Calculated properties

* Ti-doped t-ZrO2 (P42/nmc, 6.25% Ti on cation sites), on a (111) polar-phase template at 0% epitaxial strain, in its own energetically favored orientation, one Zr30Ti2O64 quasirandom configuration: PBEsol (remark: the same calculation in r2SCAN+rVV10 missed its lab check) energy relative to the polar orthorhombic Pca2_1 film 18.9 meV per formula unit
* N2O on Co(0001): rev-vdW-DF2 (remark: this method missed its lab check; some starts fell apart, so it may be short-lived) adsorbate binding energy (negative = attractive) -0.82 eV, energy of formation from NH3(g), H2O(g) and H2(g) 3.57 eV
* gas-phase reaction WOI2 → WI2 + O: r2SCAN+rVV10//PBE0-D3(BJ) (remark: not checked against measurements) ΔH_298K of reaction 746.4 kJ mol⁻¹
* gaseous TiClI, name: chloroiodotitanium: ωB97X-D3(BJ) Hirshfeld charge of the titanium atom 0.45 e, Hirshfeld charge of the chlorine atom -0.25 e, Hirshfeld charge of the iodine atom -0.20 e, Hirshfeld spin population on the Ti atom 1.97, Hirshfeld spin population on the Cl atom 0.02, Hirshfeld spin population on the I atom 0.01
* a-Ta2O5 (4.7 OH/nm²), inhibitor layer of pyridine (bound by pyridine → pyridine*), 1.27 nm² of surface per supercell: r2SCAN+rVV10 (remark: this method missed its lab check on layers' densities and losses; one more molecule would fit; one patch of a glass that a learned potential made; the slab has a lower form) saturation coverage θ_sat (filled until no sites remain or further molecules gain over 0.5 eV less than the first) 1.6 molecules per nm²
* polar orthorhombic (Pca21) HfO2, (001) film at -3% biaxial strain, lowest unconstrained path found for polarization reversal in 32 formula units: PBEsol (remark: not checked against measurements; the path passes a structure below both polar states) energy barrier to polarisation reversal, ΔEb 29.2 meV per formula unit
* the reaction Mo(NH3)Br2* → Mo(HBr)(NH2)Br* on Mo/N-terminated β-Mo2N(001): r2SCAN+rVV10//rev-vdW-DF2 (remark: the same calculation in rev-vdW-DF2 missed its lab check) transition-state energy relative to the adsorbed reactant 1.96 eV
* clean W(110), reaction Mo(cht)(CO)3 → Mo(cht)(CO)2* + CO* (Mo(cht)(CO)3 = tricarbonyl(cycloheptatriene)molybdenum) at a full inhibitor layer of 3-hexyne (bound by hexyne → C6H9* + ½ H2; 3.4 per nm²), 1.48 nm² slab cell, gas phase at 10 Pa: transition-state theory on rev-vdW-DF2//r2SCAN+rVV10 (remark: not checked against measurements; an unconfirmed saddle; with estimated vibrations) kB T² d ln k/dT for the reaction from the adsorbed state at 250 °C 1.68 eV, log10 of the surface reaction rate constant relative to the adsorbed state, k in s⁻¹, T = 250 °C -6.5, log10 of the site-normalized forward reaction rate in s⁻¹ at 250 °C, treating the reaction as irreversible -16.4